Calculated properties

According to MACE-MPA-0 (machine-learned potential), Cd3ZnTeS3 in Pmm2 has a transverse speed of sound in a polycrystal of 1.829 km/s and an elastic Debye temperature of 204.1 K.

At the HSE06 level, Y2SnS4 in C2/m shows a mean distance from the S site to its first shell of neighbours of 2.812 Å.

At the HSE06 level, BaSrPtGa in R3m shows a volume of 36.9 Å³/atom.

According to revPBE0, ordered Ge0.25Si0.75 in P-4m2 (at 0.5 GPa) has a calculated smallest direct gap of 1.923 eV.

According to PET-OMat-S (machine-learned potential), Ge5SSe2Te2 in R-3m has a lowest optical phonon at the zone centre (negative if imaginary) of -117.1 cm⁻¹.

According to rSCAN, SiGe3C4 in Pm has a density of states within about 0.4 eV of the Fermi level of 0.246 states/eV per atom.

According to PBEsol, Cd4Se2STe in Pm has a volume of 28.6 Å³/atom.

According to r²SCAN, Li2ScMnSe4 in P2/m has a calculated band gap of 0.00 eV.